Simulation summary

monoclinic Ni1 Pd3 Pt4 Sn4 (space group Cm) by PET-OMat-S (machine-learned potential) (remark: doubtful: a label or description may not fit the structure that was computed) -> E_mix (ref. PdPtSn and NiPtSn, both P21/m) 14.70 meV atom⁻¹
Ni3PdPt4Sn4 (space group Cm) by PBEsol (remark: doubtful: a label or description may not fit the structure that was computed) -> E_mix (ref. PdPtSn and NiPtSn, both P21/m) 35.46 meV atom⁻¹